First-principles data

DFT-HSE06 run on La3BiO6 (P2_1/m, #11) finished: volume per atom = 18.4 A^3/atom
DFT-r2SCAN run on Sr6Rh5O15 (R32, #155) finished: largest local moment = 0.49 μ_B, μ_0M_s = 0.00 T
the study of a defect in HSE06 (with r2SCAN+rVV10's lattice and size correction) run on PbS (Cmcm), interstitial S finished: E_C − E_D (HSE06) = 1.37 eV, distance of the deepest charge transition level from the closer band edge, calculated with HSE06 = 0.29 eV
DFT-r2SCAN run on BaSb2B2O7 (R32, #155) finished: formation energy = -2.26 eV per atom
DFT-r2SCAN run on Cr5Ga (Cmmm, #65) finished: theoretical density = 6.84 g cm⁻³, formation energy ΔE_cp relative to the most competing phases = 18 meV per atom, E_coh per atom = 3.41 eV per atom, density of states at the Fermi energy = 0.04 per eV per atom
HSE06 with spin-orbit coupling where it matters, at 300 K run on Cd2ZnO3 (Cmc2_1, #36), carriers: electrons finished: electron density-of-states effective mass (HSE06) = 0.19 m0
r2SCAN+rVV10 run on In4Sn3O12 (P-1) finished: total magnetic moment per atom = 0.00 Bohr magnetons per atom
r2SCAN+rVV10 run on Na3SnSb3 (Cm) finished: theoretical density = 4.28 g cm⁻³, formation energy ΔE_cp relative to the most competing phases = 16 meV per atom, E_coh per atom = 2.54 eV per atom, density of states at the Fermi energy = 0.09 per eV per atom
DD-RSH-CAM run on PbMgI4 (P2/m, #10) finished: calculated E_g (DD-RSH-CAM) = 3.76 eV
DFT-r2SCAN run on Lu4Al2O9 (LuAM) (P2_1/c, #14) finished: shear modulus μ = 76 GPa, modulus of elasticity = 195 GPa
HSE06 with spin-orbit coupling where it matters, at 300 K run on Zn2Sn2Sb3P (C2, #5) finished: valence-band DOS effective mass m_d* from HSE06 = 0.22 m0
DFT-r2SCAN run on MgCu4Sn (F-43m, #216) finished: volume per atom = 14.2 A^3/atom